Simulation summary

formula  symmetry  case  method  remark  result
MgV4Ru  I4/mcm  -  PBE  -  largest local magnetic moment (spin contribution) 0.000 μB
ZrTiS2Se2  P3m1  -1.5% biaxial strain in the (0001) plane  PBE+D3(BJ)-ATM  -  E_strained − E_unstrained 3.888 meV per atom; mean in-plane stress (negative in compression) -1.909 GPa
InGaO3  P6_3/mmc  (0001) in-plane biaxial strain of +1.6%  LDA  -  CBM effective mass 0.20 m_e
TaZrN2  P-6m2  -  PET-OMat-S (machine-learned potential)  -  average volume per atom 11.6 Å³/atom
Au3In2Sn  C2/m  -  PET-OMAD-S (machine-learned potential)  without LO-TO splitting  top zone-centre optical mode 159 cm⁻¹
WC-type VN  -  -  r²SCAN  doubtful: it includes the strain energy of another functional's geometry  energy relative to the rock-salt phase -204.5 meV per atom
Ga3AlAs4  P3m1  -  LDA  -  CBM effective mass 0.04 m_e
hcp Pb  -  -  PBEsol  -  lowest zone-centre optic mode frequency (negative when imaginary) 26.90 cm⁻¹
EuPdCdCu  F-43m  -  rSCAN  -  magnetic moment 1.74 μB per atom
VS2  -  sheet  PBEsol  -  density of electronic states g(E) within roughly 0.2 eV on either side of the Fermi level 0.568 states/eV per atom; spin polarization around the Fermi energy -11.47 %; mean 2D Young's modulus 95.42 N/m; largest local magnetic moment (spin contribution) 0.671 μB
FeAlO3  R32  at 6 GPa  PBEsol  -  calculated Eg^dir 0.703 eV
TiTa3Mo4  Cmm2  (010) in-plane biaxial strain of +1%  PBE  -  density of electronic states g(E) within roughly 0.2 eV on either side of the Fermi level 0.941 states/eV per atom
In3Al3N2As4  P3m1  -  MACE-MPA-0 (machine-learned potential)  -  formation energy from the elements -0.20 eV per atom
LiCu2F5  Cmcm  +2.4% axial strain in the [001] direction  vdW-DF2  -  magnetic moment 0.00 μB per atom
CuPt-ordered Ga0.5Al0.5As  -  -1.5% axial strain in the [0001] direction  PBEsol  -  CBM effective mass 0.06 m_e
La2BiAlO6  C2/m  -  HSE06@PBE  -  calculated Eg^dir 4.372 eV